AgPbSr [P-62m, #189]
functional: PBEsol
compression modulus: 44 GPa

FeMnNi2 [Pmm2, #25]
functional: MACE-MPA-0 (machine-learned potential)
compression modulus: 153 GPa

LiRu2Sc4 [R-3m, #166]
functional: HISS
compression modulus: 96 GPa

AlAs5Y4 [I4/m, #87]
functional: PET-OMAD-S (machine-learned potential)
compression modulus: 77 GPa

CdPt8 [I4/mmm, #139]
functional: PET-MAD-S 1.6 (machine-learned potential)
compression modulus: 202 GPa

Br2PPb4Sb [P2/m, #10]
functional: PET-OMat-S (machine-learned potential)
compression modulus: 33 GPa

CGaW2 [R-3m, #166]
functional: SevenNet-0 (machine-learned potential)
remark: doubtful: it relaxed to a cell whose proportions differ from the given one's by over 8%
compression modulus: 244 GPa

Cu7Ni3 [Cm, #8]
functional: EAM (force field)
compression modulus: 135 GPa

Pb7S6Te [R-3m, #166]
functional: PET-MAD-S 1.6 (machine-learned potential)
compression modulus: 53 GPa

ClGaS [R3m, #160], fixed AlSCl cell
functional: r2SCAN+D3(BJ)
compression modulus: 32 GPa

CdHg3S4 [R3m]
functional: vdW-DF2
compression modulus: 42 GPa

As2Na2Th [P-3m1, #164]
functional: r2SCAN
compression modulus: 47 GPa

Au4Ag2Sn3 [C2/m]
functional: PBEsol
compression modulus: 97 GPa

F6SrV [Fm-3m, #225], fixed SrMoF6 cell
functional: PBEsol
compression modulus: 33 GPa

Mg6S5Se [C2/m, #12]
functional: PBEsol
compression modulus: 76 GPa

Ag2PbS4Sn [Imma, #74]
functional: PET-MAD-S 1.6 (machine-learned potential)
compression modulus: 49 GPa

Cd7BeS6Se2 [P3m1]
functional: SevenNet-0 (machine-learned potential)
compression modulus: 53 GPa

AgPdPt4Si2 [Cm, #8]
functional: PET-OMAD-S (machine-learned potential)
compression modulus: 182 GPa

Br6HfLi2 [P-31m, #162]
functional: vdW-DF
compression modulus: 14 GPa

Co6Ni5Pt [Immm, #71]
functional: EAM (force field)
compression modulus: 183 GPa

WIrNi2 [I4/mmm]
functional: PET-OMat-S (machine-learned potential)
compression modulus: 265 GPa

NbTe [P63/mmc]
functional: r2SCAN
compression modulus: 123 GPa

SrCaTiO4 [Cmcm]
functional: r2SCAN
compression modulus: 147 GPa

ZrTi2SnS8 [C2/m]
functional: PET-MAD-S 1.6 (machine-learned potential)
compression modulus: 48 GPa

fcc titanium
functional: r2SCAN
compression modulus: 112 GPa
lab value: Ti (P63/mmc): bulk modulus = 107.3 GPa (300 K)

Co3NiPt [R3m, #160]
functional: PBEsol
compression modulus: 241 GPa

Au2InSc3 [P4/mmm, #123]
functional: PBEsol
compression modulus: 98 GPa

Br6CeCs2 [P-3m1, #164], fixed Cs2CeCl6 cell
functional: r2SCAN
compression modulus: 30 GPa

Al3AuNb2 [R-3m, #166]
functional: HSE06
compression modulus: 167 GPa

FeCo4Pd [P6/mmm]
functional: rVV10
compression modulus: 185 GPa

Bi3Cd4Cs [P4/mmm, #123]
functional: PET-OMat-S (machine-learned potential)
compression modulus: 17 GPa

Ba4Co [Pm-3m, #221]
functional: r2SCAN
compression modulus: 11 GPa